At the r2SCAN on r2SCAN+rVV10 geometries level, a surface Ge atom (bonded to H and 3 Ge; 0.4 Å below the adsorbate-free surface's top heavy atom) beside the adsorbed product of the step MeOH → OMe* + H* (MeOH dissociates at a bond to H) on clean Ge(100)-p(2×2) surface with asymmetric dimers (0.78 nm⁻² coverage) (remark: the product may have lower forms) shows a Bader charge of Ge (ground state) of 0.28 e and a Bader charge of Ge (with the core hole, counting its charge) of -0.01 e.
According to r²SCAN, an excess Ge atom in non-crystalline Ta75Si25 (seeded in the largest open-volume sites and relaxed, site-averaged) (remark: a learned potential made the glass) has a Bader charge of Ge (at the easiest hop's saddle) of -1.01 e, a Bader volume of Ge (at the easiest hop's saddle) of 17.7 Å³, a magnetic moment of Ge (at the easiest hop's saddle) of 0 μB and a distance from Ge to its nearest atom (at the easiest hop's saddle) of 2.44 Å.
According to r²SCAN, Ge on Al's site next to Mg on Al's site in wurtzite AlN in P63mc (charge 0, atom: Ge with 4 N at 1.83 to 1.89 Å, part of the defect) has a Bader charge of Ge (ground state) of 2.03 e.
At the r²SCAN level, an excess Ge atom in non-crystalline ZrB2 (seeded in the largest open-volume sites and relaxed, site-averaged) (remark: a learned potential made the glass) shows a Bader charge of Ge (at the easiest hop's saddle) of -0.56 e, a Bader volume of Ge (at the easiest hop's saddle) of 18.1 Å³, a magnetic moment of Ge (at the easiest hop's saddle) of 0 μB and a distance from Ge to its nearest atom (at the easiest hop's saddle) of 2.07 Å.
According to r²SCAN, vacancy-mediated Ge diffusion in AuAl2 in Fm-3m (occupying the Al lattice site, associated with a missing Al atom) has a Bader charge of Ge (in the lowest state) of 0.18 e, a magnetic moment of Ge (in the lowest state) of 0 μB, a relaxation volume (in the lowest state) of -2.0 Å³, a shortest Ge-Au distance (in the lowest state) of 2.60 Å and a shortest Ge-Al distance (in the lowest state) of 3.02 Å.
At the r2SCAN on r2SCAN+rVV10 geometries level, a surface Ge atom (bonded to 3 Si, and to Al of the adsorbate; 0.3 Å below the adsorbate-free surface's top heavy atom) beside reacted AlMe2(OiPr) (split into C4H10AlO (on Ge and Si) and CH3 (on Si)) on bare Si0.5Ge0.5(100), with buckled dimers (p(2×2)) (coverage 0.82 per nm²) (remark: one random arrangement of the alloy; other products may be lower) shows a Bader charge of Ge (ground state) of -0.82 e and a Bader charge of Ge (with the core hole, counting its charge) of -1.23 e.
According to r²SCAN, cleavage through a sheet of Ge on Si sites in the (111) plane of CoSi2 in Fm-3m (fluorite-type structure, 2.05 Ge per nm² or 1 per 4 primitive cells of the plane, neutral cell, cut between atomic planes 1.53 Å apart, with Si outermost on both sides, with Ge in the crystal before cleaving) has a Bader charge of Ge of 0.22 e, a shortest Ge-Co distance of 2.332 Å and an expansion normal to the sheet of 0.00 Å.
According to r²SCAN, vacancy-mediated Ge diffusion in IrAl in Pm-3m (occupying the Al lattice site, associated with a missing Al atom) has a Bader charge of Ge (at the transition state) of 0.69 e, a magnetic moment of Ge (at the transition state) of 0 μB, a relaxation volume (at the transition state) of 2.1 Å³, a shortest Ge-Ir distance (at the transition state) of 2.54 Å and a shortest Ge-Al distance (at the transition state) of 3.00 Å.
According to r²SCAN, the F_O-F_O complex in quartz-type GeO2 (charge 0, atom: Ge with 2 O at 1.76 to 1.78 Å, 1 F at 1.78 Å and 1 Ge at 2.46 Å, 1.1 Å from the defect) has a Bader charge of Ge (ground state) of 1.94 e and a change in the Bader charge of Ge (from the perfect crystal) of -0.58 e.